Computed values

crystal & system & theory & remark & result \\
\hline
clean Si-Co-Si trilayer-terminated CoSi2(111) & C atom (in C8H21N2Si; bonded to 3 C and N; C-C 1.52 to 1.53 Å, C-N 1.52 Å) of reacted SiH2(NHtBu)2 (split into C8H21N2Si (on Co and Si) and H (on Co and Si)), θ = 0.91 nm⁻² & r2SCAN on r2SCAN+rVV10 geometries & other products may be lower & Bader charge of C (ground state) 0.33 e; Bader charge of C (with the core hole, counting its charge) -0.74 e; adsorbate's gain of Bader electrons with the core hole (which overstates the charge transfer) 0.47 \\
clean tungsten (110) surface & bis(cyclopentadienyl)dimethylhafnium adsorbed on a full inhibitor layer of 3-hexyne (bound by hexyne → C6H9* + ½ H2; 3.4 per nm²), less one molecule per cell,, in-plane cell area 1.48 nm² & transition-state theory on optB88-vdW//r2SCAN+rVV10 & not checked against measurements; with estimated vibrations & Arrhenius activation energy of molecular desorption (250 °C) 0.83 eV; log10 of the rate constant of molecular desorption in s⁻¹ (150 °C) 7.9; log10 of the rate constant of molecular desorption in s⁻¹ (250 °C) 9.8; log10 of the rate constant of molecular desorption in s⁻¹ (350 °C) 11.1 \\